Relaxed structures from a DFT study of BAs (F-43m); in compression along [100]

They can include metastable forms, forms that only their symmetry keeps from distorting, and reference structures, such as a clean host or a free molecule. Many lattices were held, and may come from another functional.

The crystal (BAs), relaxed in r2SCAN with its compressive strain held at 0.8% and its other strains free:
{"group": "I-4m2", "cell": {"a": 3.389, "c": 4.748}, "sites": [["As", "2d", 0, 0.5, 0.75], ["B", "2a", 0, 0, 0]]}

The crystal (BAs), relaxed in r2SCAN with its compressive strain held at 2% and its other strains free:
{"group": "I-4m2", "cell": {"a": 3.398, "c": 4.69}, "sites": [["As", "2d", 0, 0.5, 0.75], ["B", "2a", 0, 0, 0]]}

The crystal (BAs), relaxed in r2SCAN with its compressive strain held at 4% and its other strains free:
{"group": "I-4m2", "cell": {"a": 3.413, "c": 4.595}, "sites": [["As", "2d", 0, 0.5, 0.75], ["B", "2a", 0, 0, 0]]}

The crystal (BAs), relaxed in r2SCAN with its compressive strain held at 6% and its other strains free:
{"group": "I-4m2", "cell": {"a": 3.431, "c": 4.499}, "sites": [["As", "2d", 0, 0.5, 0.75], ["B", "2a", 0, 0, 0]]}

The crystal (BAs), relaxed in r2SCAN with its compressive strain held at 8% and its other strains free:
{"group": "I-4m2", "cell": {"a": 3.451, "c": 4.403}, "sites": [["As", "2d", 0, 0.5, 0.75], ["B", "2a", 0, 0, 0]]}

The crystal (BAs), relaxed in r2SCAN with its compressive strain held at 10% and its other strains free:
{"group": "I-4m2", "cell": {"a": 3.473, "c": 4.307}, "sites": [["As", "2d", 0, 0.5, 0.75], ["B", "2a", 0, 0, 0]]}

The crystal (BAs), relaxed in r2SCAN with its compressive strain held at 12% and its other strains free:
{"group": "I-4m2", "cell": {"a": 3.499, "c": 4.212}, "sites": [["As", "2d", 0, 0.5, 0.75], ["B", "2a", 0, 0, 0]]}

The crystal (BAs), relaxed in r2SCAN with its compressive strain held at 14% and its other strains free:
{"group": "I-4m2", "cell": {"a": 3.527, "c": 4.116}, "sites": [["As", "2d", 0, 0.5, 0.75], ["B", "2a", 0, 0, 0]]}

The crystal (BAs), relaxed in r2SCAN with its compressive strain held at 16% and its other strains free:
{"group": "I-4m2", "cell": {"a": 3.557, "c": 4.02}, "sites": [["As", "2d", 0, 0.5, 0.75], ["B", "2a", 0, 0, 0]]}

The crystal (BAs), relaxed in r2SCAN with its compressive strain held at 18% and its other strains free:
{"group": "I-4m2", "cell": {"a": 3.588, "c": 3.924}, "sites": [["As", "2d", 0, 0.5, 0.75], ["B", "2a", 0, 0, 0]]}

The crystal (BAs), relaxed in r2SCAN with its compressive strain held at 20% and its other strains free:
{"group": "I-4m2", "cell": {"a": 3.622, "c": 3.829}, "sites": [["As", "2d", 0, 0.5, 0.75], ["B", "2a", 0, 0, 0]]}

The crystal (BAs), relaxed in r2SCAN with its compressive strain held at 22% and its other strains free:
{"group": "I-4m2", "cell": {"a": 3.657, "c": 3.733}, "sites": [["As", "2d", 0, 0.5, 0.75], ["B", "2a", 0, 0, 0]]}

The crystal (BAs), relaxed in r2SCAN with its compressive strain held at 26% and its other strains free:
{"group": "I-4m2", "cell": {"a": 3.731, "c": 3.542}, "sites": [["As", "2d", 0, 0.5, 0.75], ["B", "2a", 0, 0, 0]]}

The crystal (BAs), relaxed in r2SCAN with its compressive strain held at 28% and its other strains free:
{"group": "I-4m2", "cell": {"a": 3.772, "c": 3.446}, "sites": [["As", "2d", 0, 0.5, 0.75], ["B", "2a", 0, 0, 0]]}

The crystal (BAs), relaxed in r2SCAN with its compressive strain held at 30% and its other strains free:
{"group": "I-4m2", "cell": {"a": 3.814, "c": 3.35}, "sites": [["As", "2d", 0, 0.5, 0.75], ["B", "2a", 0, 0, 0]]}

The crystal (BAs), relaxed in r2SCAN with its compressive strain held at 24% and its other strains free:
{"group": "I-4m2", "cell": {"a": 3.693, "c": 3.637}, "sites": [["As", "2d", 0, 0.5, 0.75], ["B", "2a", 0, 0, 0]]}

The crystal (BAs), relaxed in PBEsol with its compressive strain held at 0.8% and its other strains free:
{"group": "I-4m2", "cell": {"a": 3.376, "c": 4.729}, "sites": [["As", "2d", 0, 0.5, 0.75], ["B", "2a", 0, 0, 0]]}

The crystal (BAs), relaxed in PBEsol with its compressive strain held at 2% and its other strains free:
{"group": "I-4m2", "cell": {"a": 3.385, "c": 4.671}, "sites": [["As", "2d", 0, 0.5, 0.75], ["B", "2a", 0, 0, 0]]}

The crystal (BAs), relaxed in PBEsol with its compressive strain held at 4% and its other strains free:
{"group": "I-4m2", "cell": {"a": 3.402, "c": 4.576}, "sites": [["As", "2d", 0, 0.5, 0.75], ["B", "2a", 0, 0, 0]]}

The crystal (BAs), relaxed in PBEsol with its compressive strain held at 6% and its other strains free:
{"group": "I-4m2", "cell": {"a": 3.42, "c": 4.481}, "sites": [["As", "2d", 0, 0.5, 0.75], ["B", "2a", 0, 0, 0]]}

The crystal (BAs), relaxed in PBEsol with its compressive strain held at 8% and its other strains free:
{"group": "I-4m2", "cell": {"a": 3.441, "c": 4.385}, "sites": [["As", "2d", 0, 0.5, 0.75], ["B", "2a", 0, 0, 0]]}

The crystal (BAs), relaxed in PBEsol with its compressive strain held at 10% and its other strains free:
{"group": "I-4m2", "cell": {"a": 3.466, "c": 4.29}, "sites": [["As", "2d", 0, 0.5, 0.75], ["B", "2a", 0, 0, 0]]}

The crystal (BAs), relaxed in PBEsol with its compressive strain held at 12% and its other strains free:
{"group": "I-4m2", "cell": {"a": 3.493, "c": 4.195}, "sites": [["As", "2d", 0, 0.5, 0.75], ["B", "2a", 0, 0, 0]]}

The crystal (BAs), relaxed in PBEsol with its compressive strain held at 14% and its other strains free:
{"group": "I-4m2", "cell": {"a": 3.521, "c": 4.099}, "sites": [["As", "2d", 0, 0.5, 0.75], ["B", "2a", 0, 0, 0]]}

The crystal (BAs), relaxed in PBEsol with its compressive strain held at 16% and its other strains free:
{"group": "I-4m2", "cell": {"a": 3.552, "c": 4.004}, "sites": [["As", "2d", 0, 0.5, 0.75], ["B", "2a", 0, 0, 0]]}

The crystal (BAs), relaxed in PBEsol with its compressive strain held at 18% and its other strains free:
{"group": "I-4m2", "cell": {"a": 3.583, "c": 3.909}, "sites": [["As", "2d", 0, 0.5, 0.75], ["B", "2a", 0, 0, 0]]}

The crystal (BAs), relaxed in PBEsol with its compressive strain held at 20% and its other strains free:
{"group": "I-4m2", "cell": {"a": 3.617, "c": 3.813}, "sites": [["As", "2d", 0, 0.5, 0.75], ["B", "2a", 0, 0, 0]]}

The crystal (BAs), relaxed in PBEsol with its compressive strain held at 22% and its other strains free:
{"group": "I-4m2", "cell": {"a": 3.652, "c": 3.718}, "sites": [["As", "2d", 0, 0.5, 0.75], ["B", "2a", 0, 0, 0]]}

The crystal (BAs), relaxed in PBEsol with its compressive strain held at 26% and its other strains free:
{"group": "I-4m2", "cell": {"a": 3.724, "c": 3.527}, "sites": [["As", "2d", 0, 0.5, 0.75], ["B", "2a", 0, 0, 0]]}

The crystal (BAs), relaxed in PBEsol with its compressive strain held at 28% and its other strains free:
{"group": "I-4m2", "cell": {"a": 3.764, "c": 3.432}, "sites": [["As", "2d", 0, 0.5, 0.75], ["B", "2a", 0, 0, 0]]}

The crystal (BAs), relaxed in PBEsol with its compressive strain held at 24% and its other strains free:
{"group": "I-4m2", "cell": {"a": 3.687, "c": 3.623}, "sites": [["As", "2d", 0, 0.5, 0.75], ["B", "2a", 0, 0, 0]]}

The crystal (BAs), relaxed in RPBE with its compressive strain held at 0.8% and its other strains free:
{"group": "I-4m2", "cell": {"a": 3.427, "c": 4.801}, "sites": [["As", "2d", 0, 0.5, 0.75], ["B", "2a", 0, 0, 0]]}

The crystal (BAs), relaxed in RPBE with its compressive strain held at 2% and its other strains free:
{"group": "I-4m2", "cell": {"a": 3.435, "c": 4.743}, "sites": [["As", "2d", 0, 0.5, 0.75], ["B", "2a", 0, 0, 0]]}

The crystal (BAs), relaxed in RPBE with its compressive strain held at 4% and its other strains free:
{"group": "I-4m2", "cell": {"a": 3.451, "c": 4.646}, "sites": [["As", "2d", 0, 0.5, 0.75], ["B", "2a", 0, 0, 0]]}

The crystal (BAs), relaxed in RPBE with its compressive strain held at 6% and its other strains free:
{"group": "I-4m2", "cell": {"a": 3.468, "c": 4.549}, "sites": [["As", "2d", 0, 0.5, 0.75], ["B", "2a", 0, 0, 0]]}

The crystal (BAs), relaxed in RPBE with its compressive strain held at 8% and its other strains free:
{"group": "I-4m2", "cell": {"a": 3.488, "c": 4.452}, "sites": [["As", "2d", 0, 0.5, 0.75], ["B", "2a", 0, 0, 0]]}

The crystal (BAs), relaxed in RPBE with its compressive strain held at 10% and its other strains free:
{"group": "I-4m2", "cell": {"a": 3.51, "c": 4.355}, "sites": [["As", "2d", 0, 0.5, 0.75], ["B", "2a", 0, 0, 0]]}

The crystal (BAs), relaxed in RPBE with its compressive strain held at 12% and its other strains free:
{"group": "I-4m2", "cell": {"a": 3.536, "c": 4.259}, "sites": [["As", "2d", 0, 0.5, 0.75], ["B", "2a", 0, 0, 0]]}

The crystal (BAs), relaxed in RPBE with its compressive strain held at 14% and its other strains free:
{"group": "I-4m2", "cell": {"a": 3.565, "c": 4.162}, "sites": [["As", "2d", 0, 0.5, 0.75], ["B", "2a", 0, 0, 0]]}

The crystal (BAs), relaxed in RPBE with its compressive strain held at 16% and its other strains free:
{"group": "I-4m2", "cell": {"a": 3.595, "c": 4.065}, "sites": [["As", "2d", 0, 0.5, 0.75], ["B", "2a", 0, 0, 0]]}

The crystal (BAs), relaxed in RPBE with its compressive strain held at 18% and its other strains free:
{"group": "I-4m2", "cell": {"a": 3.626, "c": 3.968}, "sites": [["As", "2d", 0, 0.5, 0.75], ["B", "2a", 0, 0, 0]]}

The crystal (BAs), relaxed in RPBE with its compressive strain held at 20% and its other strains free:
{"group": "I-4m2", "cell": {"a": 3.659, "c": 3.871}, "sites": [["As", "2d", 0, 0.5, 0.75], ["B", "2a", 0, 0, 0]]}

The crystal (BAs), relaxed in RPBE with its compressive strain held at 22% and its other strains free:
{"group": "I-4m2", "cell": {"a": 3.695, "c": 3.775}, "sites": [["As", "2d", 0, 0.5, 0.75], ["B", "2a", 0, 0, 0]]}

The crystal (BAs), relaxed in RPBE with its compressive strain held at 26% and its other strains free:
{"group": "I-4m2", "cell": {"a": 3.769, "c": 3.581}, "sites": [["As", "2d", 0, 0.5, 0.75], ["B", "2a", 0, 0, 0]]}

The crystal (BAs), relaxed in RPBE with its compressive strain held at 28% and its other strains free:
{"group": "I-4m2", "cell": {"a": 3.809, "c": 3.484}, "sites": [["As", "2d", 0, 0.5, 0.75], ["B", "2a", 0, 0, 0]]}

The crystal (BAs), relaxed in RPBE with its compressive strain held at 24% and its other strains free:
{"group": "I-4m2", "cell": {"a": 3.73, "c": 3.678}, "sites": [["As", "2d", 0, 0.5, 0.75], ["B", "2a", 0, 0, 0]]}
